Compound	Case	Method	Remark	Transition-state energy relative to the separated reactants [eV]	Reverse activation energy [eV]
hydroxylated α-cristobalite SiO2(101) with 4.9 single silanols per nm²	reaction O-SiMe2(NMe2)* + O3 → O-SiMe(NMe2)(CH2-OOOH)* (oxidant's insertion; following O-H* + SiMe2(NMe2)2 → O-SiMe2(NMe2)* + HNMe2; the grafted Si is bonded to one O of the surface), 1.63 nm² surface cell	rev-vdW-DF2//r2SCAN+rVV10	not checked against measurements; one determinant describes ozone poorly	0.61	2.08